DFT results

| Compound | Space group | Case | Method | Result |
|---|---|---|---|---|
| SnAgAu₂ | No. 187 | -2% biaxial strain in the (0001) plane | PET-OMAD-S (machine-learned potential) | energy relative to the unstrained cell 4.804 meV/atom; mean in-plane stress, positive in tension -1.845 GPa |
| W₂NbTaC₄ | No. 10 | +1% biaxial strain in the (100) plane | PET-OMat-S (machine-learned potential) | energy relative to the unstrained cell 3.475 meV/atom; mean in-plane stress, positive in tension 5.074 GPa |
| SnPbSTe | No. 160 | -1.2% biaxial strain in the (0001) plane | PET-OMat-S (machine-learned potential) | energy relative to the unstrained cell 1.518 meV/atom; mean in-plane stress, positive in tension -0.660 GPa |
| rock-salt LaN | Fm-3m | +3% shear strain between [110] and [001] | LAK | energy relative to the unstrained cell 4.157 meV/atom; shear stress 2.322 GPa |
| CSi₃ | No. 115 | +2.25% shear strain between [100] and [001] | PET-MAD-S 1.6 (machine-learned potential) | energy relative to the unstrained cell 2.686 meV/atom; shear stress 2.593 GPa |
| Sr2IrVO6 | I4/m | +3% biaxial strain in the (110) plane | PET-OMAD-S+D3(BJ) (machine-learned potential) | energy relative to the unstrained cell 22.34 meV/atom; mean in-plane stress, positive in tension 10.12 GPa |
| NiFe₂MnB₂ | No. 42 | +1.8% shear strain between [100] and [010] | PET-OMat-S (machine-learned potential) | energy relative to the unstrained cell 1.109 meV/atom; shear stress 2.193 GPa |
| Sb₂STe₂ | - | atomically thin sheet, +1.5% biaxial strain in its plane | PET-OMat-S+D3(BJ) (machine-learned potential) | energy relative to the unstrained cell 2.896 meV/atom; mean in-plane stress, positive in tension 1.013 N/m |
| InNiCoZr₂ | No. 65 | +1.5% biaxial strain in the (001) plane, other dimensions held | PET-OMat-S (machine-learned potential) | energy relative to the unstrained cell 6.500 meV/atom; mean in-plane stress, positive in tension 3.894 GPa |
| Ga4NP3 | P-4m2 | +4.5% shear strain between [100] and [001] | PET-OMAD-S (machine-learned potential) | energy relative to the unstrained cell 7.355 meV/atom; shear stress 2.967 GPa |
| MoN | No. 194 | +3.6% shear strain between [1-100] and [0001] | PET-MAD-S 1.6 (machine-learned potential) | energy relative to the unstrained cell 6.949 meV/atom; shear stress 6.268 GPa |
| FeNaAs | No. 129 | -2% biaxial strain in the (001) plane | PET-OMat-S (machine-learned potential) | energy relative to the unstrained cell 3.407 meV/atom; mean in-plane stress, positive in tension -1.419 GPa |
| Zn₂Cd₃O₅ | No. 166 | +2% uniaxial strain along [0001] | PET-MAD-S 1.6 (machine-learned potential) | energy relative to the unstrained cell 2.674 meV/atom; uniaxial stress, positive in tension 3.743 GPa |
| Cu₂NiCo₂ | No. 44 | +1% biaxial strain in the (010) plane | EAM (force field) | energy relative to the unstrained cell 1.143 meV/atom; mean in-plane stress, positive in tension 1.566 GPa |
| tetragonal SrC₂ | No. 139 | +1.5% uniaxial strain along [110] | PBEsol+D4 | energy relative to the unstrained cell 1.255 meV/atom; uniaxial stress, positive in tension 1.426 GPa |
| Na2CdSnSe4 | C2/m | -0.75% biaxial strain in the (010) plane | DFT-LDA | energy relative to the unstrained cell 0.665 meV/atom; mean in-plane stress, positive in tension -0.627 GPa |